tetragonal ZrO2 (P42/nmc) in which strontium takes 6.25% of the metal sites by successively filling neighboring metal planes normal to the polar phase's c axis and is compensated by vacancies at 3.12% of the oxygen positions, σ = 0, Zr30Sr2O62 supercell by HSE06 on r2SCAN+rVV10 geometries (remark: the same calculation in r2SCAN+rVV10 missed its lab check; the tetragonal cell is distorted, and is tetragonal only on average) → energy difference from the polar Pca2_1 phase, E − E(Pca2_1) -16.8 meV per formula unit